First-principles data

With SOGGA11, we obtain for a neutral vacant tungsten site (8-fold site) in V4W3Mn in P4/mmm, #123 (32-atom host supercell) a density of states within about 0.4 eV of the Fermi energy of 0.821 states/eV per atom.
With HSE06 hybrid DFT, we obtain for a neutral vacant scandium site in ScNbGe in I4/mmm, #139 (relative to the pure elements, supercell of 30 atoms) (remark: doubtful: it includes the strain energy of another functional's geometry) a formation enthalpy of 3.55 eV.
Calculations on the (001) RuSnSe surface in P21/c, #14 (8.8 Å thick) with r2SCAN meta-GGA yield an avg. NN distance r_NN of 2.460 Å, a separation of the film's two opposite outermost atomic planes of 7.062 Å and a shortest interatomic distance of 2.360 Å.
Calculations on neutral zirconium on the rhodium site in ZrRhCuSi2 in I-4m2, #119 (25-atom host supercell) with SCAN yield a density of states within about 0.4 eV of the Fermi energy of 0.436 states/eV per atom.